Computed values

H2O* -> OH* + H* on γ-TiAl(110) with Al termination | harmonic transition-state theory on RPBE//rev-vdW-DF2 | log10(k_f/s⁻¹) at 200 °C 8.3 | log10(k_f/s⁻¹) at 300 °C 8.9 | log10(k_f/s⁻¹) at 400 °C 9.3 | base-10 logarithm of the per-site reverse rate constant in s⁻¹ at 300 °C and unit coverages 0.7 | base-10 logarithm of the reactive sticking coefficient at 300 °C -3.9
reaction Al(CH3)2Cl* → Al(CH3)2* + Cl* on Al-terminated θ-CuAl2(001) precovered with 15.7 Al per nm², 1.46 nm² cell | harmonic transition-state theory on r2SCAN+rVV10//rev-vdW-DF2 (remark: the same calculation in rev-vdW-DF2 missed its lab check on clean surfaces' barriers; the surface itself rearranges) | log10(k_f/s⁻¹) at 200 °C 9.6 | log10(k_f/s⁻¹) at 300 °C 10.3 | log10(k_f/s⁻¹) at 400 °C 10.7 | base-10 logarithm of the per-site reverse rate constant in s⁻¹ at 300 °C and unit coverages 10.4 | base-10 logarithm of the reactive sticking coefficient at 300 °C 0.0
the reaction CH3N* → CH2N* + H* on Al-terminated Al3Ta(110) | harmonic transition-state theory on optB88-vdW//rev-vdW-DF2 (remark: the same calculation in rev-vdW-DF2 missed its lab check on barriers) | log10(k_f/s⁻¹) at 200 °C 1.2 | log10(k_f/s⁻¹) at 300 °C 3.3 | log10(k_f/s⁻¹) at 400 °C 4.8 | base-10 logarithm of the per-site reverse rate constant in s⁻¹ at 300 °C and unit coverages 11.5
MoO2(CH3)Br* → MoO2Br* + CH3* on Mo(111) | harmonic transition-state theory on r2SCAN+rVV10//rev-vdW-DF2 (remark: the same calculation in rev-vdW-DF2 missed its lab check on barriers) | log10(k_f/s⁻¹) at 200 °C 12.5 | log10(k_f/s⁻¹) at 300 °C 12.6 | log10(k_f/s⁻¹) at 400 °C 12.6 | base-10 logarithm of the per-site reverse rate constant in s⁻¹ at 300 °C and unit coverages 9.1
elementary step C2H2* → 2CH* on the Ru(10-15) surface | harmonic transition-state theory on rev-vdW-DF2 (remark: this method missed its lab check on barriers) | log10(k_f/s⁻¹) at 200 °C 1.8 | log10(k_f/s⁻¹) at 300 °C 3.8 | log10(k_f/s⁻¹) at 400 °C 5.2 | base-10 logarithm of the per-site reverse rate constant in s⁻¹ at 300 °C and unit coverages 0.2 | base-10 logarithm of the reactive sticking coefficient at 300 °C 0.0
the reaction HCN* → CH* + N* on Ni/Si-terminated NiSi(111) | harmonic transition-state theory on rev-vdW-DF2 (remark: this method missed its lab check on barriers) | log10(k_f/s⁻¹) at 200 °C -1.7 | log10(k_f/s⁻¹) at 300 °C 1.0 | log10(k_f/s⁻¹) at 400 °C 2.8 | base-10 logarithm of the per-site reverse rate constant in s⁻¹ at 300 °C and unit coverages 0.4 | base-10 logarithm of the reactive sticking coefficient at 300 °C 0.0
the reaction BCl3* → BCl2* + Cl* on Co(0001) | harmonic transition-state theory on RPBE//rev-vdW-DF2 | log10(k_f/s⁻¹) at 200 °C 11.8 | log10(k_f/s⁻¹) at 300 °C 11.9 | log10(k_f/s⁻¹) at 400 °C 12.1 | base-10 logarithm of the per-site reverse rate constant in s⁻¹ at 300 °C and unit coverages 7.1 | base-10 logarithm of the reactive sticking coefficient at 300 °C -5.0
the reaction Ni(EtCp)2* + H* → Ni(EtCp)* + EtCpH* on Si-terminated NiSi2(111), EtCpH: 1-ethylcyclopentadiene | harmonic transition-state theory on r2SCAN+rVV10//rev-vdW-DF2 (remark: the same calculation in rev-vdW-DF2 missed its lab check on barriers; the path may rise further; only an estimate, as no saddle converged) | log10 of the forward rate constant in site⁻¹ s⁻¹ at 200 °C and unit coverages 1.1 | log10 of the forward rate constant in site⁻¹ s⁻¹ at 300 °C and unit coverages 3.3 | log10 of the forward rate constant in site⁻¹ s⁻¹ at 400 °C and unit coverages 4.9 | base-10 logarithm of the per-site reverse rate constant in s⁻¹ at 300 °C and unit coverages -12.8
the reaction cyclo[CH2CH2CH2CHCHCH]* → chd* + H* on Ir(211), chd: 1,3-cyclohexadiene | harmonic transition-state theory on RPBE//rev-vdW-DF2 | log10(k_f/s⁻¹) at 200 °C 7.9 | log10(k_f/s⁻¹) at 300 °C 8.8 | log10(k_f/s⁻¹) at 400 °C 9.4 | base-10 logarithm of the per-site reverse rate constant in s⁻¹ at 300 °C and unit coverages 4.2
surface reaction CHC(ads) → CH(ads) + C(ads) on Si-terminated PtSi(011) (lattice constants b < a < c) | harmonic transition-state theory on r2SCAN+rVV10//rev-vdW-DF2 (remark: the same calculation in rev-vdW-DF2 missed its lab check on barriers; the surface itself rearranges; only an estimate, as no saddle converged) | log10(k_f/s⁻¹) at 200 °C -16.9 | log10(k_f/s⁻¹) at 300 °C -12.0 | log10(k_f/s⁻¹) at 400 °C -8.5 | base-10 logarithm of the per-site reverse rate constant in s⁻¹ at 300 °C and unit coverages 5.5
reaction CHC* → CH* + C* on Si-terminated TiSi(210) (axes b < c < a) | harmonic transition-state theory on r2SCAN+rVV10//rev-vdW-DF2 (remark: the same calculation in rev-vdW-DF2 missed its lab check on barriers; the surface itself rearranges) | log10(k_f/s⁻¹) at 200 °C 0.2 | log10(k_f/s⁻¹) at 300 °C 2.5 | log10(k_f/s⁻¹) at 400 °C 4.2 | base-10 logarithm of the per-site reverse rate constant in s⁻¹ at 300 °C and unit coverages 7.3
CH2NCH(ads) → CHNCH(ads) + H(ads) on IrAl(110) with mixed Al/Ir termination | harmonic transition-state theory on rev-vdW-DF2 (remark: this method missed its lab check on barriers) | log10(k_f/s⁻¹) at 200 °C 8.8 | log10(k_f/s⁻¹) at 300 °C 9.6 | log10(k_f/s⁻¹) at 400 °C 10.1 | base-10 logarithm of the per-site reverse rate constant in s⁻¹ at 300 °C and unit coverages 4.9